Calculated properties

Compound & Space group & System & Method & Result \\
\hline
cubic YZn(111) on cubic YPd$_{3}$(111) & - & - & r²SCAN+rVV10 & separation work 2.79 J/m2; minimum interfacial distance 2.54 Å; contact potential -0.328 eV \\
NaNi$_{4}$Cd$_{8}$ & I4/mmm & partner: Mg(0001), face: (1 0 0) & a learned potential, on a structure that it relaxed and DFT didn't & ML force field W$_{adh}$ for the interface with Mg(0001) (MLFF-optimised structure, not re-optimised by DFT) 1.80 J/m2 \\